{"compound": "α-cristobalite SiO2(101) with 4.9 single silanols per nm²", "system": "band of the symmetric C-H stretch of CH3 bonded to Si (3 modes per cell) at the reacting site before the step O-SiMe3* + ZnEt2 → O-ZnEt* + SiMe3Et (earlier: SiMe3(NMe2) binds at O-H and loses NMe2 as HNMe2), 1.6 nm² cell", "method": "r²SCAN+rVV10", "remark": "such values missed their lab check in r2SCAN+rVV10", "harmonic wavenumber (intensity-weighted mean) [cm-1]": 3008, "anharmonic wavenumber (Morse estimate) [cm-1]": 2882, "harmonic wavenumber with D in place of H [cm-1]": 2162}